[HSE06+D3(BJ)] ZrIBr2 (Cmcm), point defect S_Br, 1 in 16: density of electronic states g(E) within roughly 0.4 eV on either side of the Fermi level = 0.082 states/eV per atom
[r2SCAN-L] SnGe4Si9 (R3m): density of electronic states g(E) within roughly 0.4 eV on either side of the Fermi level = 0.069 states/eV per atom
[r2SCAN+D3(BJ)] Mo3TiS4Se4 (P3m1) (remark: doubtful: the average over energy may be far from the value at the Fermi level itself, and can even change the other way): density of electronic states g(E) within roughly 0.4 eV on either side of the Fermi level = 0.119 states/eV per atom
[mBEEF] Au2LaGe2 (I4/mmm), point defect v_Au⁰, 25-atom cell: density of electronic states g(E) within roughly 0.4 eV on either side of the Fermi level = 0.324 states/eV per atom
[HISS] AlAu8Pd2 (P-1), point defect v_Pd⁰, 33-atom cell: density of electronic states g(E) within roughly 0.4 eV on either side of the Fermi level = 0.265 states/eV per atom
[r2SCAN+D3(BJ)] PdLi2Sb (F-43m), point defect v_Li⁰ (next to 4 Li and 4 Sb), 32-atom cell: density of electronic states g(E) within roughly 0.4 eV on either side of the Fermi level = 0.314 states/eV per atom
[r2SCAN+D3(BJ)] VMoS3Te (P-6m2), point defect Va_S⁰ (site 3 of 3), 36-atom cell: density of electronic states g(E) within roughly 0.4 eV on either side of the Fermi level = 0.320 states/eV per atom, spin polarization ratio near the Fermi energy = -9.73 %, cell spin magnetic moment = 7.671 Bohr magnetons, maximum local spin moment = 1.517 Bohr magnetons
[HSE06 hybrid DFT] Co5Se8 (I-4m2), neutral Co vacancy (6-fold site), 26-atom cell: density of electronic states g(E) within roughly 0.4 eV on either side of the Fermi level = 0.272 states/eV per atom
[DFT (PBEsol)] Pd2CuAl4 (P4/mmm), In substituting for Al, 1 in 16: density of electronic states g(E) within roughly 0.4 eV on either side of the Fermi level = 0.302 states/eV per atom
[optB88-vdW] Ti3Pt (Pm-3n), Ir substituting for Pt, 25% Ir: density of electronic states g(E) within roughly 0.4 eV on either side of the Fermi level = 1.294 states/eV per atom
[optB88-vdW] Pt2SnNbS8 (C2/m), point defect Sn_Pt⁰, 24-atom cell (remark: doubtful: the cells may differ in a second way, such as a distortion that only some of them made, so their differences needn't come from the stated change): density of electronic states g(E) within roughly 0.4 eV on either side of the Fermi level = 0.203 states/eV per atom
[DFT (PBEsol)] Ni8Ge (I4/mmm), point defect Fe_Ni (next to 1 Ge and 11 Ni), 1 in 24: density of electronic states g(E) within roughly 0.4 eV on either side of the Fermi level = 1.323 states/eV per atom, spin polarization ratio near the Fermi energy = -31.52 %, cell spin magnetic moment = 9.837 Bohr magnetons, maximum local spin moment = 2.687 Bohr magnetons
[HSE06 hybrid DFT] C15 TaCo2 (Fd-3m), Rh substituting for Co, 1 in 16 (remark: doubtful: the cell isn't fully relaxed): density of electronic states g(E) within roughly 0.4 eV on either side of the Fermi level = 0.503 states/eV per atom, spin polarization ratio near the Fermi energy = 18.05 %, cell spin magnetic moment = 33.84 Bohr magnetons, maximum local spin moment = 2.117 Bohr magnetons
[r2SCAN meta-GGA] TiZr3N4 (P-1), point defect Zr_Ti⁰, 32-atom cell: density of electronic states g(E) within roughly 0.4 eV on either side of the Fermi level = 0.360 states/eV per atom
[r2SCAN+rVV10] BiFe2CaO6 (R3): density of electronic states g(E) within roughly 0.4 eV on either side of the Fermi level = 0.195 states/eV per atom, spin polarization ratio near the Fermi energy = 25.80 %, maximum local spin moment = 3.740 Bohr magnetons
[r2SCAN meta-GGA] V2Sc2GeSi (P4mm): density of electronic states g(E) within roughly 0.4 eV on either side of the Fermi level = 0.609 states/eV per atom, spin polarization ratio near the Fermi energy = 12.06 %, maximum local spin moment = 0.271 Bohr magnetons
[r2SCAN meta-GGA] BiInAu4Sb2 (I4/mmm): density of electronic states g(E) within roughly 0.4 eV on either side of the Fermi level = 0.440 states/eV per atom
[r2SCAN meta-GGA] PdCo (P-6m2), point defect Ni_Pd (site 1 of 2), 25% Ni: density of electronic states g(E) within roughly 0.4 eV on either side of the Fermi level = 0.901 states/eV per atom, spin polarization ratio near the Fermi energy = -69.66 %, cell spin magnetic moment = 9.411 Bohr magnetons, maximum local spin moment = 2.184 Bohr magnetons
[revTPSS] AlGaPt6 (P4/mmm): density of electronic states g(E) within roughly 0.4 eV on either side of the Fermi level = 0.564 states/eV per atom
[HSE06 hybrid DFT] Sc2YCaSe4 (P2/m): density of electronic states g(E) within roughly 0.4 eV on either side of the Fermi level = 0.423 states/eV per atom
[r2SCAN+SOC] AlB2-type HfB2, point defect W_Hf, 1 in 8: density of electronic states g(E) within roughly 0.4 eV on either side of the Fermi level = 0.151 states/eV per atom
[r2SCAN meta-GGA] Al4AuPt (P4/mmm), point defect Pb_Al, 1 in 16: density of electronic states g(E) within roughly 0.4 eV on either side of the Fermi level = 0.340 states/eV per atom
[HSE06 hybrid DFT] Pd6SiSb2 (P31m), point defect As_Sb, 1 in 12: density of electronic states g(E) within roughly 0.4 eV on either side of the Fermi level = 0.269 states/eV per atom
[vdW-DF] AlCuAg2 (P2/m), point defect C_i⁰, 32-atom cell: density of electronic states g(E) within roughly 0.4 eV on either side of the Fermi level = 0.270 states/eV per atom